perovskite SrHfO₃ with 1 La and 1 Li both substituting for Sr per 8 formula units, lowest arrangement found, stress-free, space group Pm, pseudocubic axes a ≤ b ≤ c | LDA (remark: the same calculation in PBEsol on the r2SCAN+rVV10 structure missed its lab check) | ε_∞ along a 4.50 | optical dielectric constant along the b axis 4.46 | optical-frequency dielectric constant for E ∥ c 4.47
beta-Ga₂O₃, zinc at the gallium position neighboring germanium at the gallium position, charge +1, spin 1/2, on the Ga site with 4 O at a mean 1.84 Å and the Ga site with 4 O at a mean 1.84 Å, about C1 symmetry, nucleus: Ga with 6 O at 1.93 to 2.07 Å, 2.03 Å from the atom with the most spin | PBEsol on HSE06 geometries (remark: the isotropic part lacks core polarization) | ⁶⁹Ga isotropic hyperfine coupling -42.1 MHz | dipolar hyperfine coupling T(⁶⁹Ga) (A∥ = A_iso + 2T) -0.24 MHz
amorphous SiO₂ with fluorine, reconstructed, one impact of a neutral 50 eV Ar atom, incident at 30° from the normal, on a line that passes 1.24 Å from O 2.6 Å below the top and 1.90 Å from Si 4.0 Å below the top, slab at 0 K | r²SCAN molecular dynamics (remark: one trajectory, not a mean; a learned potential made the glass) | largest recoil energy imparted to any one fluorine atom of the target 0.52 eV
normally bonded Si-Si pair near the interface between SiO₂ and the (001) face of Si₀.₅Ge₀.₅ constrained to the Si in-plane lattice parameter, 1.5 Å into the Si0.5Ge0.5 from interface 1, at a site bonded to 1 Ge + 1 O + 2 Si | r2SCAN (remark: one site in one model; shallow levels aren't counted) | defect charge q stable over the whole Si₀.₅Ge₀.₅ bandgap 0.00 e
substrate-free (100) slab of 6 cation planes cut from body-centered tetragonal ZnO (space group P42/mnm), indexed on a 5.5 × 5.5 × 3.3 Å cell, 2×1 cell, with 2 H2O taken up on each face per 36 Å² cell | r²SCAN on r²SCAN+rVV10 geometries (remark: not checked against measurements) | energy relative to bulk wurtzite (P63mc) and isolated H₂O at 0 K 40.1 meV per cation | ΔE_parent−wz with bulk wurtzite (P63mc) as reference 65.5 meV per cation
N1 Nb1 (P-6m2, hexagonal), sodium at the niobium position | optB86b-vdW on r²SCAN geometries (remark: not checked against measurements; a structure wasn't relaxed in its final electronic state) | solution energy of Na relative to bulk Na and bulk Nb 3.71 eV
clean (111) surface of rhodium, Zn atom (bonded to 3 Rh of the surface) of the adsorbed product of the step ZnEt* → Zn* + Et* (earlier: ZnEt2 dissociates at its bond to Et), coverage 1.01 per nm² | RPBE ΔSCF on r²SCAN+rVV10 geometries (remark: its lab check passed, but had no case like this; its calibration, in a metal, may not carry over; the product may have lower forms) | Zn 2p3/2 core-level binding energy relative to E_F (calibrated against one experimental peak) 1021.05 eV
atomic Cl adsorbed on Al/Ni-terminated NiAl(110) precovered with 5.3 C2H5 per nm², 0.94 nm² cell | r²SCAN+rVV10//rev-vdW-DF2 (remark: the same calculation in rev-vdW-DF2 missed its lab check on clean surfaces; the layer rearranges into a lower form than its reference) | binding energy to the surface (negative if bound) -3.51 eV | change in adsorption energy relative to the clean surface (positive = weaker binding) -0.06 eV
rhombohedral LaAlO3 (R-3c), vacancy of Al, net spin 0 μB at charge -1 and 1 μB at charge -2 | DD-r²SCAN (remark: one charge is never the lowest (negative U); one vibration describes it poorly; such values missed their lab check) | effective vibrational energy ħΩ of the charge -1 state along the -1/-2 configuration coordinate 86 meV | effective vibrational energy ħΩ of the charge -2 state along the -1/-2 configuration coordinate 41 meV
the reaction Si2H6* → 2 SiH3* on Si-terminated PtSi(011) (axes b < a < c) precovered with 3.8 CH3 per nm², 1.58 nm² cell | harmonic transition-state theory on optB88-vdW//rev-vdW-DF2 (remark: the same calculation in rev-vdW-DF2 missed its lab check on clean surfaces' barriers) | log10(k_f/s⁻¹) at 200 °C 4.1 | log10(k_f/s⁻¹) at 300 °C 5.4 | log10(k_f/s⁻¹) at 400 °C 6.3 | log10 of the reverse rate coefficient in s⁻¹ per surface site at 300 °C, for unit coverages of the reacting species -5.6 | base-10 logarithm of the reaction probability per incident gas molecule at 300 °C, if not blocked by the layer -5.1
amorphous Al2O3 with 7.2 OH per nm², O atom (bonded to P, and to Al of the surface) of intact adsorbed BuPO3H2, coverage 0.45 per nm² | r²SCAN ΔSCF on r²SCAN+rVV10 geometries (remark: its lab check passed, but had no case like this; one small patch, and a learned potential made the glass; the surface is metastable, as it has a lower form) | O 1s core-level binding energy (CLBE, from the surface's pre-adsorption vacuum level, aligned to one measured peak) 537.33 eV | XPS chemical shift of O 1s from the substrate component 1.30 eV | initial-state contribution to the O 1s core-level shift relative to the substrate peak 0.79 eV | final-state term of ΔE_B(O 1s) relative to the substrate peak 0.51 eV
C-type Y₂O₃, interstitial oxygen neighboring aluminum at the yttrium position, charge 0, on the Y site with 6 O at 2.25 to 2.33 Å, atom: Y with 7 O at 2.23 to 2.46 Å, 2.5 Å from the defect | HSE06 ΔSCF on r²SCAN geometries (remark: such values missed their lab check, which had only other elements) | Y 3d BE shift referenced to the same crystallographic site in the pristine host -0.06 eV | Y 3d core-level binding energy shift relative to the average over Y sites in the perfect crystal -0.08 eV
tetragonal (P42/nmc) Hf0.5Zr0.5O2 with Ge on 6.25% of the cation sites and Ce on 6.25% of the cation sites, stress-free, one quasi-random Hf14Zr14Ge2Ce2O64 cell | r²SCAN+rVV10 | Ge effective coordination number 4.0 | average bond length of Ge 1.790 Å | Hf effective coordination number 6.7 | average bond length of Hf 2.142 Å | Zr effective coordination number 6.9 | average bond length of Zr 2.161 Å
Zn-doped polar orthorhombic Hf₀.₅Zr₀.₅O₂ (Pca2₁) with Zn on 3.12% of cation sites and charge-compensating vacancies on 1.56% of O sites, (111) film at +2% biaxial strain, one quasi-random Zr16Hf15ZnO63 cell, uniform polarization reversal with oxygen crossing the cation planes, through Pbcm | HSE06 on r²SCAN+rVV10 geometries | calculated band gap E_g (at the transition state) 4.9 eV
aqueous reaction Si(NH₂)(OH)₂-N(SiH₃)₂ + H₂F₃⁻ (Si–N scission, SiN_x cluster model), 3 further explicit waters, etchant at 1 mol/L, associative path | LC-ωPBE-D3(BJ)/SMD//B3LYP-D4 (remark: this method missed its lab check) | reactant-complex free energy at 25 °C, referenced to the free reactants 0.4 kJ mol⁻¹ | ΔG_TS1 relative to the sum of the isolated reactants (Si–F bond making, T = 25 °C) 22.2 kJ mol⁻¹ | ΔG(INT1, adduct) at 25 °C relative to separated reactants -23.5 kJ mol⁻¹ | ΔG‡ of TS2 (Si–F bond making with H transfer, 25 °C) measured from the separated reactants 8.1 kJ mol⁻¹ | ΔG(IM2) relative to isolated reactants (adduct, T = 25 °C) -16.1 kJ mol⁻¹ | Gibbs free energy of TS3 (2 H transfers) relative to the separated reactants at 25 °C 6.7 kJ mol⁻¹
pristine (-111) facet of m-HfO₂, Cl atom (bonded to Cl, and to Hf of the surface) of intact adsorbed Cl2, coverage 0.76 per nm² | HSE06 ΔSCF on r²SCAN+rVV10 geometries (remark: not checked against measurements; at best metastable, as a reacted form is lower; less sure, as electrons probably drifted into a level that the hole pulls down) | Cl 2p3/2 core-level shift (CLS) from Cl bonded to Cl in the free Cl₂ molecule -1.19 eV
bare Mo(110) slab, one impact of a neutral 50 eV Ar atom, incident along the normal, aimed at a point 0.1 Å from the highest Mo atom, on a line that passes 0.10 Å from Mo at the top and 1.47 Å from Mo 2.1 Å below the top, slab at 0 K, depths below the host's highest atom, negative above it | r²SCAN molecular dynamics (remark: one trajectory, not a mean) | substrate kinetic energy E_k at 566.6 fs 7.24 eV
B1 N1 (F-43m, cubic), vacant nitrogen site, net spin 0 μB at charge +3 and 1 μB at charge +2 | HSE06 (remark: such values missed their lab check) | PL FWHM (0 K, electron capture, initial charge +3) 0.68 eV
breaking of the Si–O bond of Si(CH₃)₂–O by the HF₂⁻ ion in aqueous solution, in the Si(CH₃)₂O(SiH₂O)₂ ring representing a low-k organosilicate, 3 further explicit waters, etchant at 1 mol/L, associative path | ωB97M-V/SMD//B3LYP-D4 (remark: this method missed its lab check) | activation free energy at 25 °C (largest rise from the reactants or any earlier minimum) 87.0 kJ mol⁻¹ | common logarithm of the transition-state theory (TST) rate per bond per second in 1 molar etchant at 25 °C -2.5 | log10 of the bimolecular Eyring rate constant per bond (L mol⁻¹ s⁻¹, 25 °C, dilute limit) -2.5
monoclinic ZrO₂, cobalt at the zirconium position, charge +2, spin 5/2, about C1 symmetry, nucleus: O with 1 Co at 2.18 Å and 2 Zr at 2.25 to 2.30 Å, 2.18 Å from the atom with the most spin | r²SCAN on HSE06 geometries (remark: a lower, rearranged state exists; the ground state is unsure; in a test radical the isotropic part was over 25% off the all-electron value) | isotropic hyperfine interaction with the oxygen-17 nucleus -31.2 MHz | anisotropic ¹⁷O hyperfine coupling constant b (A∥ = a + 2b) -22.3 MHz
ZrSSe (S-Zr-Se from the bottom) on PtSe₂ bilayer midway between AbC AbC and AbC BcA stacking, sites lettered from the bottom, anions in capitals, strained to a common lattice | HSE06-D3(BJ) on r²SCAN+rVV10 geometries (remark: not checked against measurements) | electrostatic potential offset between vacuum plateaus (top minus bottom) -48.5 mV
GaF₃ + SnCl₄ → GaClF₂ + SnCl₃F (gas-phase ligand exchange) | PBE0-D3(BJ) on a saddle from the learned potential OrbMol-v2 (remark: not checked against measurements; DFT didn't confirm this saddle) | electronic energy of the transition state for step 2 of 2 on the singlet pathway relative to the separated reactants -71.0 kJ mol⁻¹
gaseous GeH3(NCO), name: (isocyanato)germane | binary-encounter-Bethe (BEB) theory on G0W0 levels//ωB97X-D3(BJ) (remark: not checked against measurements) | total electron ionization cross section at 100 eV 8.79 Å² | total electron ionization cross section at 200 eV 7.08 Å² | total electron ionization cross section at 500 eV 4.21 Å² | total electron ionization cross section at 1000 eV 2.56 Å²
the gas-phase ligand exchange PtCl2(CO)2 + Ga(CH3)3 → Pt(CH3)Cl(CO)2 + Ga(CH3)2Cl | r²SCAN-D4//ωB97X-D3(BJ) (remark: not checked against measurements) | ΔH_r(T = 298 K) -85.0 kJ mol⁻¹